Relaxed structures from a DFT study of Mg on In's site at the In core of the 90° Shockley partial in InP (F-43m)

They can include metastable forms and reference structures, such as a clean host or a free molecule. Learned potentials proposed many of the starting structures, and made any amorphous part.

The defect in the dipole's cell (In287MgP288, charge +3), relaxed in r2SCAN:
576
Lattice="20.4103 -20.5032 0.021 22.9027 20.5032 -0.0398 0 0 16.707" pbc="T T T"
P 11.419 -10.683 0.01
In 28.278 -9.808 0.006
P 21.135 -7.263 0.011
P 28.303 -7.258 0.012
In 16.329 -6.402 0.005
In 23.543 -6.395 0.008
In 30.702 -6.418 0.03
P 30.78 -3.855 0.013
P 37.698 -3.92 -0.005
P 16.467 -3.84 0.007
P 23.687 -3.836 0.007
In 18.92 -2.987 0.013
In 26.094 -2.957 -0.002
P 19.297 -0.445 0.021
In 21.724 0.441 -0.006
P 36.887 2.935 -0.017
P 22.057 2.986 0.002
P 15.02 3.114 0.014
In 17.402 3.919 0.017
In 24.481 3.861 -0.007
P 24.594 6.415 -0.003
P 31.884 6.35 0.032
P 17.446 6.456 0.02
In 34.308 7.234 -0.017
In 12.672 7.299 -0.005
In 19.843 7.292 0.004
In 27.017 7.254 -0.003
P 12.655 9.827 -0.002
P 19.844 9.839 0.007
P 27.05 9.817 -0.013
In 15.053 10.654 0.041
In 22.241 10.694 -0.011
In 29.47 10.66 -0.004
P 29.438 13.228 -0.032
P 22.184 13.251 -0.022
In 17.398 14.038 -0.004
In 31.867 3.771 0.108
P 15.01 13.196 0.093
In 14.556 0.611 0.246
In 33.185 -3.079 0.288
P 33.936 -0.61 0.896
In 12.058 0.665 1.525
P 36.011 -0.625 1.731
P 12.743 -3.714 1.982
P 7.137 -0.471 2.016
P 30.04 -0.495 2.008
In 4.672 0.431 2.017
In 25.366 0.445 1.999
In 40.871 0.449 2.011
P 4.403 2.981 2.048
P 11.467 3.096 2.018
In 6.745 3.93 2.002
P 20.847 16.648 2.046
In 23.231 17.512 2.028
P 22.883 20.064 1.995
P 17.64 -17.507 2.072
In 20.047 -16.647 2.07
P 19.919 -14.095 2.081
P 27.089 -14.043 2.073
In 15.031 -13.272 2.088
In 22.319 -13.237 2.077
P 15.037 -10.69 2.089
P 22.288 -10.683 2.087
P 29.452 -10.663 2.097
In 31.862 -9.874 2.1
In 10.216 -9.797 2.103
In 17.463 -9.828 2.094
In 24.682 -9.812 2.09
P 17.513 -7.258 2.105
P 24.718 -7.261 2.094
P 31.845 -7.343 2.101
P 10.234 -7.204 2.082
In 19.942 -6.407 2.1
In 27.117 -6.413 2.093
In 12.668 -6.317 2.05
P 5.208 -3.851 2.077
P 27.221 -3.858 2.084
P 20.088 -3.844 2.11
In 36.516 -3.136 2.098
In 7.636 -3.026 2.089
In 15.278 -2.955 2.084
In 22.516 -2.969 2.092
In 29.618 -3.034 2.097
P 22.915 -0.426 2.07
P 18.499 2.985 2.108
P 25.699 2.99 2.068
In 35.548 3.712 2.07
In 28.159 3.817 2.073
In 20.902 3.857 2.099
In 13.834 4.003 2.066
P 35.512 6.309 2.059
P 21.002 6.411 2.095
P 28.239 6.384 2.079
P 13.855 6.518 2.1
In 30.675 7.222 2.125
In 9.068 7.309 2.061
In 16.268 7.296 2.108
In 23.406 7.276 2.087
P 16.253 9.832 2.124
P 23.433 9.834 2.081
P 30.704 9.806 2.086
In 18.648 10.678 2.097
In 25.844 10.681 2.074
P 18.591 13.227 2.093
P 25.803 13.244 2.059
In 20.978 14.092 2.07
In 28.217 14.086 2.058
In 34.227 -6.524 2.228
P 15.833 -0.448 2.185
In 18.234 0.436 2.15
P 33.035 2.88 2.246
P 34.165 -3.989 2.412
In 32.347 0.415 2.646
P 12.083 -0.373 3.961
P 39.578 -0.435 4.026
In 28.816 0.426 4.041
In 37.092 0.428 3.976
In 11.584 -2.916 4.125
P 3.562 -0.459 4.12
P 26.425 -0.437 4.139
In 1.14 0.435 4.122
In 7.831 0.68 4.092
P 14.909 2.992 4.148
P 36.86 2.97 4.138
P 7.935 3.156 4.134
In 39.298 3.84 4.114
In 10.353 3.947 4.112
P 10.265 6.476 4.149
P 29.498 13.287 4.143
In 24.577 14.084 4.146
P 24.442 16.643 4.123
In 19.642 17.529 4.121
P 21.24 -17.52 4.162
In 23.624 -16.647 4.16
P 16.281 -14.104 4.171
P 23.508 -14.101 4.17
In 18.699 -13.246 4.168
In 25.888 -13.225 4.17
P 11.423 -10.697 4.184
P 18.678 -10.686 4.176
P 25.854 -10.684 4.179
In 13.834 -9.787 4.17
In 21.09 -9.83 4.177
In 28.247 -9.848 4.182
P 21.136 -7.272 4.183
P 28.246 -7.315 4.184
P 13.863 -7.195 4.16
In 30.659 -6.578 4.194
In 16.314 -6.379 4.194
In 23.542 -6.401 4.181
In 9.021 -6.313 4.171
P 30.637 -4.06 4.17
P 37.707 -3.897 4.199
P 16.426 -3.809 4.213
P 23.677 -3.845 4.179
P 9.047 -3.693 4.153
In 3.939 -3.012 4.157
In 18.898 -2.973 4.197
In 26.084 -2.984 4.17
In 14.621 0.434 4.232
In 21.768 0.438 4.192
P 29.351 2.943 4.184
P 22.078 2.985 4.179
In 17.322 3.846 4.185
In 24.501 3.853 4.162
P 31.879 6.341 4.236
P 17.408 6.4 4.195
P 24.611 6.414 4.168
In 34.31 7.217 4.154
In 12.661 7.319 4.185
In 19.811 7.257 4.182
In 27.032 7.267 4.164
P 12.642 9.847 4.186
P 19.83 9.811 4.181
P 27.074 9.837 4.159
In 15.056 10.633 4.22
In 22.227 10.677 4.17
In 29.496 10.701 4.166
P 22.176 13.235 4.158
In 17.398 14.053 4.187
P 19.323 -0.436 4.263
In 31.849 3.763 4.329
P 15.028 13.167 4.269
In 32.923 -3.115 4.491
P 32.245 -0.63 5.128
P 30.165 -0.628 5.951
P 36.129 -0.497 6.124
In 40.815 0.436 6.12
In 11.382 0.656 6.121
P 22.848 20.065 6.148
P 17.612 -17.515 6.247
In 20.026 -16.656 6.25
P 5.213 -3.852 6.238
In 29.579 -3.121 6.244
In 7.637 -3.012 6.213
P 7.142 -0.455 6.19
In 4.681 0.435 6.215
P 4.407 2.984 6.225
P 11.466 3.142 6.25
In 28.123 3.847 6.246
P 35.561 6.397 6.245
In 9.069 7.312 6.238
In 25.846 10.674 6.247
P 25.805 13.239 6.232
In 20.975 14.095 6.242
In 28.219 14.083 6.227
P 20.836 16.653 6.213
In 23.222 17.515 6.207
P 19.906 -14.101 6.261
P 27.091 -14.042 6.264
In 15.074 -13.227 6.262
In 22.309 -13.245 6.263
P 15.053 -10.657 6.258
P 22.279 -10.69 6.269
P 29.454 -10.658 6.269
In 31.857 -9.851 6.299
In 10.217 -9.803 6.27
In 17.48 -9.82 6.265
In 24.673 -9.822 6.268
P 17.527 -7.257 6.268
P 24.705 -7.272 6.273
P 31.846 -7.318 6.306
P 10.231 -7.211 6.261
In 19.952 -6.408 6.272
In 27.105 -6.441 6.277
In 12.665 -6.333 6.266
P 27.185 -3.891 6.271
P 20.096 -3.85 6.275
P 12.732 -3.732 6.276
In 22.522 -2.977 6.271
In 36.509 -3.043 6.27
In 15.24 -2.926 6.317
P 22.918 -0.436 6.282
In 18.08 0.441 6.328
In 25.335 0.458 6.257
P 18.476 2.979 6.275
P 25.679 2.999 6.261
In 20.892 3.845 6.262
In 35.644 3.838 6.269
In 6.749 3.93 6.271
In 13.898 3.935 6.264
P 20.998 6.403 6.267
P 28.228 6.406 6.26
P 13.847 6.465 6.262
In 30.661 7.246 6.301
In 16.255 7.28 6.285
In 23.406 7.266 6.255
P 16.247 9.818 6.306
P 23.434 9.827 6.254
P 30.699 9.821 6.261
In 18.645 10.662 6.269
P 18.595 13.209 6.265
In 34.239 -6.514 6.372
P 15.586 -0.373 6.439
P 33.223 2.939 6.426
P 34.192 -3.974 6.485
In 33.847 0.464 6.814
P 10.537 -0.496 8.177
In 29.116 0.435 8.194
In 37.368 0.404 8.158
P 21.241 -17.52 8.332
In 23.632 -16.653 8.347
P 23.521 -14.099 8.346
P 13.885 -7.225 8.342
In 8.951 -6.419 8.35
P 8.864 -3.853 8.33
P 37.697 -3.92 8.348
In 3.961 -3.008 8.335
In 11.291 -2.996 8.29
P 3.554 -0.459 8.3
P 39.759 -0.451 8.26
P 26.623 -0.43 8.269
In 1.115 0.43 8.288
In 21.723 0.441 8.349
In 8.175 0.497 8.309
P 36.887 2.935 8.337
P 7.949 3.036 8.319
P 29.387 2.973 8.311
In 24.481 3.86 8.347
In 39.299 3.851 8.312
In 10.284 3.991 8.342
P 10.262 6.508 8.327
In 34.308 7.234 8.338
P 27.05 9.816 8.341
In 22.24 10.693 8.342
P 22.183 13.25 8.331
P 29.438 13.227 8.324
In 17.398 14.038 8.349
In 24.586 14.094 8.321
P 24.456 16.653 8.294
In 19.644 17.497 8.311
P 16.285 -14.093 8.353
In 18.702 -13.239 8.354
In 25.896 -13.194 8.353
P 11.419 -10.683 8.366
P 18.676 -10.678 8.358
P 25.878 -10.651 8.355
In 13.839 -9.806 8.353
In 21.089 -9.824 8.359
In 28.278 -9.808 8.36
P 21.135 -7.264 8.365
P 28.303 -7.258 8.364
In 16.329 -6.403 8.36
In 23.543 -6.396 8.362
In 30.701 -6.418 8.383
P 30.78 -3.855 8.366
P 16.467 -3.841 8.365
P 23.687 -3.836 8.361
In 18.92 -2.988 8.368
In 26.094 -2.957 8.352
P 19.297 -0.446 8.379
P 22.056 2.985 8.357
P 15.016 3.112 8.372
In 17.399 3.916 8.372
P 31.884 6.35 8.386
P 24.593 6.415 8.35
P 17.445 6.454 8.372
In 12.672 7.299 8.351
In 19.841 7.29 8.357
In 27.016 7.254 8.351
P 12.655 9.827 8.352
P 19.843 9.838 8.36
In 15.053 10.654 8.395
In 29.47 10.659 8.35
P 15.01 13.195 8.447
In 31.867 3.771 8.462
In 33.185 -3.079 8.642
In 14.546 0.608 8.604
P 33.935 -0.61 9.25
In 12.041 0.675 9.876
P 36.01 -0.625 10.085
P 12.735 -3.71 10.341
P 17.641 -17.507 10.427
In 20.048 -16.649 10.428
P 19.921 -14.096 10.436
P 27.092 -14.053 10.426
In 15.031 -13.272 10.443
In 22.323 -13.241 10.438
P 15.037 -10.69 10.444
P 22.289 -10.686 10.442
P 29.453 -10.66 10.449
In 17.463 -9.828 10.448
In 24.683 -9.814 10.444
P 24.719 -7.262 10.447
P 10.231 -7.201 10.44
In 27.117 -6.413 10.446
In 12.664 -6.313 10.405
P 5.204 -3.858 10.433
P 27.221 -3.858 10.437
In 7.615 -2.978 10.424
In 15.271 -2.955 10.44
In 22.516 -2.969 10.446
P 7.165 -0.457 10.38
P 30.04 -0.495 10.362
P 22.915 -0.427 10.425
In 4.739 0.413 10.381
In 25.366 0.445 10.352
In 40.874 0.448 10.367
P 4.42 2.968 10.402
P 25.699 2.989 10.422
P 11.459 3.106 10.384
In 35.548 3.712 10.424
In 28.158 3.817 10.426
In 6.772 3.911 10.419
In 13.825 4.005 10.422
P 35.511 6.309 10.413
P 21 6.409 10.448
P 28.239 6.384 10.432
In 9.064 7.311 10.421
In 23.404 7.274 10.441
P 23.431 9.832 10.434
P 30.704 9.806 10.439
In 25.842 10.678 10.428
P 18.592 13.227 10.447
P 25.801 13.24 10.413
In 20.978 14.092 10.424
In 28.214 14.085 10.415
P 20.846 16.648 10.399
In 23.232 17.511 10.383
P 22.885 20.063 10.356
In 31.862 -9.873 10.455
In 10.214 -9.793 10.458
P 17.513 -7.258 10.46
P 31.845 -7.342 10.454
In 19.942 -6.408 10.454
P 20.088 -3.845 10.465
In 36.516 -3.136 10.451
In 29.618 -3.034 10.45
P 15.823 -0.448 10.544
In 18.225 0.433 10.505
P 18.496 2.982 10.463
In 20.899 3.855 10.453
P 13.857 6.52 10.453
In 30.675 7.222 10.478
In 16.269 7.296 10.461
P 16.254 9.832 10.478
In 18.648 10.678 10.451
In 34.227 -6.523 10.581
P 33.035 2.88 10.599
P 34.166 -3.988 10.765
In 32.347 0.415 11
P 12.05 -0.368 12.316
In 37.093 0.428 12.33
P 39.579 -0.435 12.381
In 28.816 0.426 12.394
Mg 7.969 0.623 12.427
P 21.246 -17.522 12.515
In 23.64 -16.664 12.514
P 16.282 -14.104 12.524
P 23.516 -14.111 12.524
In 18.7 -13.247 12.522
In 25.896 -13.229 12.523
P 11.422 -10.695 12.537
P 18.679 -10.687 12.53
P 25.855 -10.686 12.532
In 13.833 -9.785 12.524
In 21.091 -9.831 12.53
In 28.247 -9.848 12.535
P 21.137 -7.272 12.537
P 28.247 -7.314 12.538
P 13.861 -7.193 12.513
In 30.659 -6.578 12.548
In 16.312 -6.378 12.547
In 23.542 -6.402 12.534
In 9.013 -6.292 12.524
P 30.638 -4.059 12.524
P 23.678 -3.846 12.532
P 9.02 -3.681 12.504
In 3.939 -3.005 12.51
In 26.085 -2.984 12.524
In 11.552 -2.915 12.478
P 3.579 -0.454 12.475
P 26.425 -0.438 12.492
In 1.161 0.433 12.476
In 21.766 0.437 12.545
P 29.351 2.943 12.537
P 14.904 2.992 12.501
P 22.078 2.984 12.532
P 36.861 2.97 12.492
P 7.949 3.074 12.492
In 17.317 3.844 12.539
In 39.299 3.839 12.468
In 24.501 3.853 12.515
In 10.292 3.959 12.466
P 17.408 6.399 12.548
P 24.61 6.414 12.521
P 10.275 6.49 12.503
In 34.31 7.219 12.508
In 12.665 7.326 12.539
In 19.81 7.256 12.535
In 27.032 7.267 12.518
P 19.829 9.81 12.534
P 27.074 9.836 12.512
P 12.646 9.854 12.54
In 22.226 10.676 12.523
In 29.496 10.701 12.519
P 22.176 13.234 12.511
P 29.497 13.285 12.496
In 17.399 14.055 12.541
In 24.577 14.084 12.499
P 24.443 16.643 12.476
In 19.643 17.529 12.475
P 37.708 -3.895 12.552
P 16.423 -3.809 12.567
In 18.896 -2.973 12.55
P 19.322 -0.436 12.616
In 14.597 0.436 12.584
P 31.878 6.342 12.59
In 15.059 10.637 12.573
P 15.03 13.17 12.622
In 31.849 3.763 12.682
In 32.923 -3.115 12.845
P 32.244 -0.629 13.481
P 30.165 -0.628 14.304
P 36.129 -0.497 14.477
P 7.192 -0.43 14.519
In 40.82 0.436 14.473
In 11.363 0.667 14.486
P 22.853 20.065 14.498
P 17.614 -17.515 14.6
In 20.028 -16.658 14.599
P 19.909 -14.102 14.613
P 27.094 -14.048 14.619
In 15.074 -13.226 14.614
In 22.313 -13.247 14.61
P 15.053 -10.656 14.61
P 22.28 -10.692 14.622
P 29.455 -10.655 14.623
In 10.215 -9.799 14.623
In 17.48 -9.819 14.618
In 24.675 -9.822 14.62
P 17.527 -7.257 14.621
P 24.705 -7.272 14.626
P 10.227 -7.206 14.61
In 19.953 -6.407 14.625
In 27.106 -6.442 14.63
In 12.661 -6.329 14.618
P 5.212 -3.854 14.588
P 27.185 -3.891 14.624
P 20.096 -3.85 14.627
P 12.724 -3.727 14.624
In 29.579 -3.121 14.597
In 7.62 -2.958 14.581
In 22.522 -2.977 14.623
In 36.51 -3.042 14.624
P 22.918 -0.436 14.635
In 4.76 0.418 14.553
In 25.335 0.458 14.61
P 4.425 2.971 14.578
P 18.476 2.979 14.627
P 25.68 2.999 14.615
P 11.459 3.154 14.593
In 20.891 3.845 14.615
In 28.123 3.847 14.599
In 35.644 3.838 14.623
In 6.774 3.918 14.564
In 13.891 3.936 14.616
P 20.998 6.403 14.62
P 28.228 6.406 14.614
P 35.561 6.398 14.598
P 13.849 6.467 14.615
In 9.066 7.314 14.584
In 16.256 7.28 14.639
In 23.405 7.266 14.608
P 23.434 9.826 14.608
P 30.699 9.822 14.614
In 18.646 10.662 14.622
In 25.846 10.674 14.599
P 18.596 13.21 14.619
P 25.805 13.237 14.585
In 20.976 14.096 14.595
In 28.219 14.086 14.577
P 20.837 16.654 14.567
In 23.223 17.515 14.559
In 31.858 -9.849 14.652
P 31.846 -7.317 14.66
In 34.24 -6.513 14.725
In 15.233 -2.925 14.669
In 18.076 0.441 14.678
In 30.661 7.247 14.655
P 16.249 9.819 14.66
P 34.192 -3.973 14.839
P 15.582 -0.371 14.786
P 33.223 2.939 14.779
In 33.847 0.465 15.168
In 29.116 0.435 16.547
In 37.368 0.404 16.511
In 11.291 -2.996 16.643
P 3.563 -0.457 16.629
P 10.539 -0.495 16.552
P 39.759 -0.451 16.611
P 26.623 -0.43 16.623
In 1.121 0.431 16.636
In 8.173 0.499 16.627
P 24.457 16.654 16.648
P 21.242 -17.52 16.684
In 23.633 -16.653 16.674
P 16.285 -14.093 16.706
P 23.521 -14.099 16.698
In 18.702 -13.239 16.704
In 25.895 -13.192 16.694
P 18.676 -10.677 16.711
P 25.878 -10.649 16.709
In 13.84 -9.806 16.705
In 21.089 -9.823 16.71
P 13.885 -7.225 16.692
In 8.95 -6.417 16.701
P 8.863 -3.85 16.68
In 3.963 -3.007 16.677
P 7.949 3.038 16.658
P 29.387 2.974 16.665
In 39.299 3.852 16.664
In 10.285 3.991 16.688
P 10.263 6.508 16.676
In 24.587 14.095 16.672
In 19.644 17.497 16.664
